Simulation summary

When ScTaB4 in P6/mmm is calculated with r2SCAN+SOC, the DOS within ~0.2 eV of EF is 0.145 states/eV per atom.

When Ga2GeS in I-42d is calculated with HSE06, the calculated Eg is 1.46 eV.

We ran PBEsol on Bi3O4Cl in P4/mmm (fixed Bi3O4Br cell) (remark: without LO-TO splitting) and found that its top zone-centre optical mode is 485 cm-1.

We ran HSE03 on TaCo2B2 in I4/mmm (under biaxial strain of -2.25% in the (110) plane, other dimensions fixed) (remark: without LO-TO splitting) and found that its top zone-centre optical mode is 736 cm-1.

When Cd2In2O5 in R3m is calculated with LDA, the formation energy from the elements is -1.44 eV/atom.

We ran LAK on YIr2Al3 in P6/mmm and found that its DOS within ~0.2 eV of EF is 0.527 states/eV per atom.

When ordered Cd0.6Zn0.4S0.2Te0.8 in Cm (under biaxial strain of -3.6% in the (010) plane, other dimensions fixed) is calculated with PBEsol+D3(BJ), the calculated smallest valence-to-conduction band gap at the same k-point is 0.865 eV.

When ordered TiS1.25Te0.75 in P3m1 is calculated with HSE06+D3(BJ), the calculated Eg is 0.00 eV.

We ran r2SCAN on ordered Ba0.5Sr0.5Al2S2Se2 in C222 (P = 2 GPa) and found that its longest center-to-vertex distance in the Ba coordination polyhedron is 3.275 Å and its relative volume change is -5.079 %.

When CdZn5S4Se2 in P3m1 is calculated with HSE06, the calculated Eg is 2.46 eV.

We ran PET-OMAD-S (machine-learned potential) on TiNbCN in P4/mmm (on the lattice of ZrNbCN) and found that its lowest optical phonon frequency at Γ (imaginary shown as negative) is 118.6 cm-1.

When Fe2Co in I4/mmm (P = 12 GPa) is calculated with AM05, the magnetic moment per atom is 2.26 μB per atom.

We ran HSE06 on ScPtP in P-6m2 and found that its Debye characteristic temperature from elastic data is 291.4 K.

When TiAg3Se4 in P-43m is calculated with PBEsol, the formation energy from the elements is -0.41 eV/atom.

We ran r2SCAN on Ga5P3As2 in Cm and found that its harmonic mean of the directional hole effective masses is 0.213 m_e, its Voigt–Reuss–Hill shear modulus is 53.68 GPa, its Hill Young's modulus EH is 132.0 GPa, its Poisson's ratio (Hill) is 0.230 and its empirically estimated Vickers hardness is 8.106 GPa.

We ran WC on Hf2N in Pnnm and found that its DOS within ~0.2 eV of EF is 0.441 states/eV per atom.